Relaxed structures from a DFT study of an N vacancy near the interface of SiO2 on the polar faces of Al0.25Ga0.75N

They can include metastable forms and reference structures, such as a clean host or a free molecule. Learned potentials proposed many of the starting structures, and made any amorphous part.

A periodic cell (Al40Ga118H12N149O146Si66, charge +2, net moment 1 μB), relaxed in HSE06:
531
Lattice="11.0371 11.4701 0 -11.9201 11.4701 0 0.8757 -0.6175 24.9292" pbc="T T T"
N -2.98 7.178 0.494
N -9.17 8.83 0.465
N 2.307 8.837 0.458
N -3.421 18.645 0.494
N -6.85 11.062 0.618
N 4.63 11.063 0.599
N -2.071 4.156 0.699
N 3.3 5.717 0.738
N 0.166 6.446 0.721
N -6.051 7.929 0.705
N 5.427 7.932 0.701
N -2.512 15.626 0.703
N 2.858 17.183 0.735
N -0.274 17.912 0.723
N -5.677 16.362 0.765
N 5.802 16.361 0.757
N -1.104 1.133 0.946
N 1.041 3.395 0.869
N -0.716 9.563 0.857
N -3.688 10.316 0.867
N 7.789 10.318 0.861
N -10.029 11.882 0.901
N 1.449 11.884 0.88
N -1.543 12.602 0.946
N -4.69 13.375 0.893
N 6.787 13.373 0.881
N 0.598 14.862 0.863
N -1.159 21.03 0.86
N -7.779 14.163 0.988
N 3.698 14.162 0.962
Ga -1.181 7.713 1.234
Ga -7.379 9.291 1.215
Ga 4.099 9.302 1.219
Ga -1.623 19.178 1.235
Ga -0.323 4.702 1.344
Ga -3.447 5.407 1.25
Ga 1.925 7.038 1.271
Ga -4.253 8.506 1.312
Ga 7.225 8.51 1.308
Al -10.42 10.056 1.279
Al 1.061 10.066 1.282
Ga -8.167 12.315 1.323
Ga 3.311 12.316 1.317
Ga -0.759 16.166 1.347
Ga -3.884 16.879 1.253
Ga 1.486 18.495 1.274
Ga -2.465 2.394 1.412
Ga 2.792 3.979 1.432
Al 5.025 6.177 1.383
Al -1.983 10.854 1.444
Al 9.49 10.854 1.44
Ga -5.114 11.552 1.352
Ga 6.356 11.553 1.355
Ga -2.897 13.863 1.416
Ga 2.352 15.439 1.432
Al 4.583 17.638 1.383
Al 0.592 1.657 1.461
Al 0.159 13.123 1.462
Ga -5.999 14.645 1.514
Ga 5.471 14.639 1.506
N -3.437 5.454 3.247
N -1.2 7.725 3.219
N -7.364 9.223 3.233
N 4.114 9.232 3.227
N 1.109 9.987 3.205
N -3.876 16.924 3.249
N -1.639 19.191 3.22
N 0.667 21.449 3.211
N 0.629 1.65 3.333
N -0.304 4.697 3.294
N 5.013 6.225 3.288
N 1.977 7.02 3.264
N -4.313 8.486 3.269
N 7.168 8.487 3.263
N -2.027 10.796 3.322
N 9.452 10.796 3.318
N -5.134 11.56 3.316
N 6.34 11.561 3.309
N -8.188 12.329 3.334
N 3.293 12.327 3.293
N 0.193 13.117 3.328
N -0.743 16.162 3.296
N 4.571 17.69 3.288
N 1.538 18.484 3.267
N 2.813 4.006 3.378
N -2.94 13.878 3.364
N 8.537 13.88 3.359
N -6.001 14.681 3.437
N 5.474 14.677 3.42
N 2.373 15.468 3.368
Ga -9.988 11.791 3.842
Ga 1.028 3.447 3.941
Ga -2.084 4.215 3.924
Al 3.269 5.767 3.906
Ga 0.169 6.49 3.871
Ga -2.957 7.223 3.894
Al -6.044 7.982 3.868
Al 5.431 7.999 3.863
Al 2.392 8.768 3.881
Ga -0.685 9.503 3.86
Ga -3.804 10.271 3.917
Ga 7.664 10.277 3.913
Ga -6.882 11.001 3.882
Ga 4.581 11.025 3.918
Ga 1.518 11.801 3.874
Ga -1.584 12.596 3.927
Ga 9.878 12.596 3.924
Ga 3.687 14.126 3.946
Ga -7.789 14.153 3.923
Ga 0.597 14.908 3.946
Ga -2.52 15.685 3.925
Al 5.886 16.446 3.919
Al -5.588 16.462 3.918
Al 2.828 17.217 3.909
Ga -0.27 17.952 3.874
Ga -3.4 18.698 3.892
Al 1.95 20.223 3.883
Ga -1.139 20.967 3.857
Ga -4.695 13.343 3.971
Ga 6.772 13.345 3.967
N 3.242 5.769 5.815
N -6.056 8.031 5.788
N 5.426 8.036 5.78
N 2.413 8.75 5.811
N -0.694 9.517 5.812
N -9.987 11.81 5.835
N 1.506 11.815 5.823
N 5.893 16.447 5.818
N -5.585 16.456 5.819
N 2.801 17.228 5.815
N -3.386 18.726 5.85
N 1.975 20.213 5.822
N -1.136 20.987 5.812
N 1.001 3.453 5.879
N -2.03 4.22 5.875
N 0.193 6.46 5.851
N -2.947 7.251 5.852
N -3.852 10.314 5.887
N 7.636 10.315 5.877
N -6.87 11.005 5.902
N 4.609 11.014 5.887
N -1.592 12.586 5.867
N 9.887 12.586 5.867
N -4.723 13.309 5.917
N 6.759 13.313 5.906
N -7.797 14.134 5.923
N 3.681 14.123 5.888
N 0.562 14.917 5.879
N -2.472 15.689 5.877
N -0.247 17.927 5.855
Ga -8.21 12.311 6.224
Ga 2.768 3.993 6.438
Al -0.295 4.712 6.449
Al 1.93 7.003 6.41
Al 4.151 9.265 6.447
Ga -2.032 10.785 6.439
Ga 9.439 10.784 6.445
Ga 8.543 13.874 6.449
Al -0.725 16.169 6.449
Al 1.495 18.446 6.42
Ga 0.617 21.485 6.44
Ga 0.611 1.641 6.453
Ga -3.393 5.468 6.513
Ga 5.023 6.266 6.493
Ga -1.167 7.753 6.457
Ga -4.292 8.506 6.493
Ga 7.185 8.517 6.493
Al -7.33 9.24 6.453
Ga 1.065 10.042 6.452
Al -5.138 11.562 6.488
Al 6.332 11.562 6.481
Ga 3.266 12.315 6.475
Ga 0.188 13.096 6.467
Ga -2.919 13.872 6.451
Ga -5.986 14.677 6.466
Ga 5.462 14.659 6.482
Ga 2.347 15.428 6.451
Ga -3.823 16.947 6.509
Ga 4.578 17.711 6.494
Ga -1.607 19.216 6.455
N -0.288 4.682 8.337
N 1.929 6.988 8.316
N -0.725 16.14 8.335
N 1.506 18.433 8.325
N 0.653 1.621 8.401
N 2.799 3.969 8.379
N -1.195 7.783 8.407
N -7.278 9.246 8.384
N 4.188 9.239 8.364
N 1.073 10.105 8.42
N -2.029 10.774 8.379
N 9.461 10.772 8.387
N -5.195 11.577 8.398
N 6.332 11.582 8.379
N 3.24 12.358 8.431
N 0.216 13.051 8.413
N -2.941 13.855 8.373
N 8.545 13.862 8.372
N -6.012 14.732 8.427
N 5.434 14.699 8.438
N 2.376 15.389 8.387
N -1.628 19.244 8.407
N 0.638 21.524 8.408
N -3.436 5.449 8.467
N 5.072 6.259 8.495
N -4.339 8.485 8.464
N 7.149 8.489 8.462
N -3.861 16.929 8.464
N 4.627 17.709 8.492
Ga 0.123 6.481 8.939
Ga 2.39 8.784 8.918
Al 3.684 14.147 8.935
Ga -0.31 17.931 8.937
Ga 1.956 20.208 8.936
Ga 1.024 3.425 9.048
Ga -2.058 4.173 9.013
Ga 3.273 5.762 9.025
Ga -3.774 10.265 9.003
Ga 7.668 10.29 9.001
Ga 4.57 11.051 9.022
Al 1.526 11.847 9.049
Ga -1.595 12.577 8.968
Ga 9.845 12.577 8.98
Ga -4.693 13.386 9.028
Ga 6.77 13.383 9.018
Al -7.732 14.424 8.972
Ga 0.602 14.86 9.033
Ga -2.488 15.64 9.009
Ga 2.844 17.144 9.031
Ga -2.949 7.237 9.104
Al 5.436 8.029 9.15
Ga -0.684 9.545 9.081
Al -6.73 10.852 9.108
Ga -10.104 11.79 9.139
Al 5.889 16.415 9.134
Al -5.56 16.473 9.137
Ga -3.391 18.723 9.104
Ga -1.157 20.992 9.098
Al -6.03 7.966 9.159
N -7.821 14.176 10.739
N 3.655 14.199 10.769
N -2.034 4.106 10.921
N 0.164 6.495 10.863
N 2.37 8.693 10.851
N -3.767 10.292 10.914
N 7.715 10.297 10.916
N -1.616 12.59 10.867
N 9.883 12.59 10.877
N -2.479 15.579 10.917
N -0.276 17.961 10.858
N 1.928 20.152 10.864
N 1.001 3.318 10.985
N 3.206 5.731 11.005
N -2.934 7.245 11.041
N -6.938 11.014 10.955
N 4.542 11.027 11.009
N 1.562 11.864 11
N -4.659 13.389 10.971
N 6.825 13.387 10.967
N 0.556 14.779 10.978
N 2.773 17.191 11.01
N -3.372 18.718 11.043
N -6.125 8.078 11.14
N 5.353 8.084 11.14
N -0.637 9.586 11.08
N -9.897 11.865 11.078
N -5.603 16.405 11.091
N 5.883 16.401 11.094
N -1.068 21.063 11.09
Al 1.878 6.968 11.193
Al 1.443 18.411 11.186
Ga -0.286 4.689 11.526
Ga -5.085 11.586 11.514
Ga 6.362 11.585 11.513
Ga -8.071 12.477 11.537
Ga 3.374 12.476 11.505
Al -2.878 13.847 11.544
Al 8.587 13.844 11.549
Ga -0.713 16.142 11.517
Al 0.545 1.566 11.594
Ga 2.744 3.913 11.64
Ga -10.283 10.026 11.644
Ga 1.193 10.06 11.587
Ga -2.024 10.839 11.555
Ga 9.443 10.837 11.568
Al 0.114 13.008 11.552
Ga 5.385 14.549 11.575
Ga -6.076 14.562 11.577
Ga 2.316 15.355 11.644
Ga -3.312 5.408 11.658
Ga -1.14 7.747 11.742
Ga -4.246 8.536 11.686
Ga 7.23 8.55 11.681
Al -7.527 9.316 11.663
Al 3.951 9.345 11.655
Ga -3.743 16.883 11.657
Ga -1.575 19.204 11.745
Ga 4.979 6.232 11.802
Ga 4.538 17.672 11.804
O -6.891 13.426 12.996
O 4.623 13.45 13.021
H 2.889 3.744 13.147
O -8.803 9.752 13.107
O 2.675 9.75 13.102
O 0.24 0.94 13.188
O -0.226 12.392 13.154
O -2.615 13.598 13.232
O 8.889 13.6 13.233
H 2.367 15.255 13.167
O -0.544 16.632 13.246
O -0.082 5.141 13.26
H -0.936 7.849 13.262
O -5.026 11.369 13.274
O 6.504 11.4 13.279
H -1.361 19.335 13.262
O -2.766 5.254 13.363
O -3.96 8.914 13.449
O 7.535 8.918 13.445
O -3.229 16.705 13.366
O 4.964 6.024 13.617
O 4.534 17.516 13.624
O -2.424 11.044 13.709
O 9.086 11.039 13.713
Si -1.633 12.548 13.946
Si -4 10.403 14.036
Si 7.495 10.407 14.036
Si 9.855 12.549 13.962
Si -1.388 5.231 14.191
Si -1.842 16.702 14.183
O 3.25 7.681 14.582
Si -6.751 13.727 14.627
Si 4.751 13.733 14.637
O 2.806 19.152 14.596
Si -8.489 9.26 14.693
Si 2.996 9.265 14.677
O -5.567 14.856 14.735
O 5.93 14.868 14.768
Si 4.112 6.347 14.95
O -7.097 10.015 14.916
O 4.393 10.012 14.91
Si 3.68 17.818 14.958
O -8.221 14.178 15.112
O 3.279 14.179 15.133
O -1.32 3.985 15.207
O 2.974 5.212 15.217
O -1.385 6.538 15.177
O -1.754 15.458 15.199
O 2.542 16.686 15.222
O -1.848 18.014 15.161
O -0.861 1.448 15.494
O -6.352 12.464 15.527
O 5.145 12.465 15.539
O -1.295 12.919 15.473
O -4.578 10.483 15.552
O 6.913 10.474 15.551
O 1.141 3.219 15.685
O 0.708 14.689 15.682
Si 2.668 3.74 15.818
O -9.608 9.53 15.818
O 1.883 9.526 15.815
Si 2.239 15.208 15.817
O -3.736 5.581 15.872
Si -6.127 10.904 15.857
Si 5.363 10.902 15.851
O -4.192 17.049 15.857
Si -0.424 2.943 16.017
Si -0.857 14.411 16.003
Si -4.823 15.536 16.031
Si 6.667 15.54 16.059
O -6.463 6.58 16.326
O 5.008 6.576 16.318
Si -2.542 6.652 16.284
Si -2.999 18.124 16.274
O -2.843 8.249 16.514
O 8.624 8.251 16.515
O -0.558 9.631 16.641
O -1.009 21.101 16.644
O -3.806 14.479 16.703
O 7.683 14.483 16.733
O -6.026 15.734 17.097
O 5.466 15.744 17.128
Si 0.966 9.376 17.164
Si 0.512 20.844 17.17
Si -2.005 9.373 17.346
Si 9.462 9.374 17.348
O -6.614 10.574 17.347
O 4.879 10.561 17.343
O 2.967 3.776 17.379
O 2.525 15.258 17.381
O -0.874 3.053 17.575
Si 5.563 5.753 17.641
O -2.869 10.722 17.615
O 8.609 10.728 17.622
O -1.324 14.514 17.558
O -2.034 6.156 17.737
Si 5.127 17.234 17.656
O -2.484 17.621 17.722
O 1.079 7.921 17.914
O 0.631 19.389 17.914
Si -2.882 14.423 18.048
Si -2.431 2.96 18.075
O -10.057 10.521 18.235
O 1.428 10.524 18.229
O -4.577 6.273 18.478
O 6.896 6.26 18.462
Si 3.116 4.592 18.745
O 4.373 5.616 18.712
Si 2.678 16.069 18.746
O 3.93 17.101 18.72
O -1.603 8.901 18.845
O -3.082 13.043 18.835
O -2.054 20.367 18.844
Si -3.071 5.767 18.919
Si -6.556 10.995 18.91
Si 4.926 10.996 18.9
Si -3.455 11.488 18.941
Si 8.024 11.495 18.949
O 8.417 13.047 18.86
Si -3.518 17.228 18.905
O 1.814 5.522 18.974
O -3.375 15.615 19.042
O 1.371 16.993 18.979
O -2.924 4.155 19.066
O -7.424 12.35 19.133
O 4.05 12.347 19.113
O -5.023 11.35 19.162
O 6.455 11.371 19.16
Si 1.375 7.049 19.276
Si 0.927 18.517 19.278
O 3.383 3.411 19.8
O -7.044 9.711 19.789
O 4.443 9.713 19.785
Si -10.243 11.078 19.761
Si 1.244 11.081 19.755
O 2.948 14.885 19.797
O 2.101 1.153 19.968
O 2.604 7.785 20.019
O 1.666 12.626 19.965
O 2.15 19.259 20.023
Si -8.341 13.308 20.084
Si 3.146 13.309 20.072
Si -1.526 9.835 20.176
Si 9.942 9.827 20.178
O 11.185 10.847 20.184
O -0.286 10.856 20.178
O -2.587 6.487 20.276
O 0.086 6.883 20.266
O -2.813 10.787 20.253
O 8.656 10.78 20.258
O -3.035 17.944 20.264
O -0.364 18.349 20.263
Si -8.223 9.086 20.716
Si 3.265 9.086 20.711
O -9.347 10.241 20.809
O 2.137 10.238 20.8
Si -1.308 7.121 21.043
Si -1.76 18.58 21.038
O -1.452 8.712 21.316
O -1.906 20.171 21.314
O -7.597 13.356 21.516
O 3.902 13.356 21.496
O -6.127 11.229 22.108
O 5.36 11.222 22.099
O -7.844 8.653 22.242
O 3.64 8.652 22.238
O -1.843 17.92 22.549
O -1.392 6.463 22.556
Si -6.678 12.64 22.609
Si 4.808 12.634 22.594
O 5.362 4.206 23.242
O -5.341 8.644 23.196
O 6.15 8.639 23.183
O 4.924 15.68 23.238
O 0.004 4.29 23.304
O 1.565 7.314 23.268
O -0.44 15.758 23.307
O 1.121 18.783 23.275
O -1.262 1.922 23.398
O -2.691 4.107 23.407
O 2.765 4.7 23.369
O -4.08 6.26 23.41
O 7.397 6.254 23.414
O -5.492 13.42 23.397
O -1.71 13.39 23.406
O 5.995 13.418 23.379
O -3.134 15.576 23.413
O 2.325 16.172 23.364
O 1.559 0.873 23.548
Ga -5.451 10.383 23.535
Ga 6.033 10.38 23.53
O 1.115 12.346 23.53
O 4.679 6.618 23.566
O -2.752 8.332 23.587
O 8.736 8.325 23.589
Si 2.712 8.379 23.556
O -3.71 10.911 23.616
O 7.778 10.905 23.595
O 4.236 18.089 23.567
Si 2.272 19.842 23.562
Ga 1.204 5.574 23.689
Si -2.523 6.746 23.679
O -9.448 9.859 23.715
O 2.026 9.863 23.693
O -1.136 10.346 23.652
O 10.351 10.34 23.656
O 3.696 12.128 23.741
Ga -4.897 15.194 23.733
Ga 6.583 15.187 23.728
Ga 0.763 17.039 23.691
Si -2.964 18.209 23.679
Si -1.261 3.466 23.808
O -7.78 12.126 23.766
Si -1.704 14.934 23.814
Ga -0.193 0.588 23.888
Si 4.213 5.082 23.861
Si -5.325 7.236 23.855
Si 6.154 7.238 23.853
Ga -0.631 12.06 23.888
Si 3.773 16.55 23.86
Si 8.875 9.849 24.02
Si -2.607 9.853 24.024
Si 2.29 11.415 24.049
Si -9.188 11.412 24.065
H 1.945 2.759 24.775
H 0.104 9.046 24.767
H -3.852 12.731 24.798
H 7.627 12.725 24.786
H 1.501 14.226 24.769
H -0.341 20.514 24.77
H -6.801 13.576 24.903
H 4.668 13.58 24.878
